* Lu2IClBr4 (space group P1): PET-OMat-S+D3(BJ) (machine-learned potential) bulk modulus 12 GPa
* Cd2MgSTe2 (space group I-4m2): PET-OMAD-S+D3(BJ) (machine-learned potential) bulk modulus 48 GPa
* BeCd3O4 (space group I-42m): MACE-MPA-0 (machine-learned potential) bulk modulus 114 GPa
* Ta$_{3}$VWCr (space group No. 44): SevenNet-0 (machine-learned potential) bulk modulus 210 GPa
* Li2CdSn (space group F-43m): HISS bulk modulus 44 GPa
* In4GaSb5 (space group Imm2): PBEsol bulk modulus 44 GPa
* BaIn$_{2}$PbCl$_{6}$ (space group No. 146): HSE06 bulk modulus 13 GPa
* Hg5S2Se3 (space group Imm2): PET-MAD-S 1.6 (machine-learned potential) bulk modulus 49 GPa
* Cs2SnCl4I2 (space group I4/mmm): PET-OMat-S+D3(BJ) (machine-learned potential) bulk modulus 12 GPa
* ZrIn2Ga (space group P4/mmm): PET-OMAD-S (machine-learned potential) bulk modulus 91 GPa
* HfSnO$_{4}$ (space group No. 14): PET-OMAD-S (machine-learned potential) bulk modulus 199 GPa
* Al$_{5}$As$_{4}$Sb (space group No. 160): PBEsol bulk modulus 67 GPa
* CuIr$_{2}$ (space group No. 164): PBEsol bulk modulus 299 GPa
* HfPtO4 (space group I41md): SevenNet-l3i5+D3(BJ) (machine-learned potential) bulk modulus 227 GPa
* Ta3Nb2N5 (space group P-6m2): SevenNet-0 (machine-learned potential) bulk modulus 333 GPa
* Ca$_{6}$SeS$_{4}$ (space group No. 12): PBEsol bulk modulus 50 GPa
* HfZr$_{2}$Rh$_{6}$Ga$_{3}$ (space group No. 71): PET-MAD-S 1.6 (machine-learned potential) bulk modulus 181 GPa
* MgHgSn2AsP3 (space group P1): PBEsol bulk modulus 60 GPa
* ScTaC$_{2}$ (space group No. 166): PBEsol bulk modulus 248 GPa
* Hf$_{2}$ZrPt$_{3}$Ni$_{3}$Zn$_{3}$ (space group No. 44): PBEsol bulk modulus 182 GPa
* ZrMo5Ge2 (space group P-4m2): MACE-MPA-0 (machine-learned potential) bulk modulus 236 GPa
* LiCo2GaS4 (space group I-42m): PBEsol bulk modulus 63 GPa
* Ti$_{4}$HfRu (space group No. 123): PBEsol bulk modulus 137 GPa
* Cs$_{2}$ZrCl$_{4}$Br$_{2}$ (space group No. 12): PET-OMAD-S (machine-learned potential) bulk modulus 12 GPa
* CoCrN2 (space group P63mc): PET-OMat-S (machine-learned potential) bulk modulus 282 GPa
* Au$_{2}$Cu$_{3}$ (space group No. 139): HSE06 (remark: doubtful: the cell is unstable against strain in DFT) bulk modulus 134 GPa
* Ir$_{2}$Ag$_{5}$ (space group No. 12): PBEsol bulk modulus 151 GPa
* rhombohedral SrCdO₂ (space group R3̄m, #166): PET-OMat-S (machine-learned potential) bulk modulus 104 GPa
* Mg$_{6}$CuGa$_{2}$ (space group No. 189): PET-OMat-S (machine-learned potential) bulk modulus 50 GPa
* LiSr2AgO4 (space group P4/mmm): rVV10 bulk modulus 90 GPa
* ScNiSn (space group No. 216): HSE06 bulk modulus 103 GPa
* TiPt6Si4 (space group P-6m2): PET-OMat-S (machine-learned potential) bulk modulus 191 GPa